First-principles data

| formula | space group | method | average volume per atom [Å^3/atom] |
|---|---|---|---|
| Te2As2S | P-1 | r2SCAN+D3(BJ)-ATM | 28.6 |
| chromium disulfide | R3m, #160 | DFT-LDA | 15.0 |
| LaRhAsF | P4/nmm, #129 | r2SCAN+SOC | 17.8 |
| Pb4Cd2TeSSe4 | C2, #5 | r²SCAN | 27.8 |
| Sr4Au4BiSb | P4/m, #83 | r²SCAN | 28.3 |
| Pd2Cd | P-1, #2 | r2SCAN+D3(BJ) | 15.9 |
| TaCoNi2 | I-4m2, #119 | GGA-PBEsol | 11.8 |
| Rb2OsO4 | I-42m | HSE | 25.8 |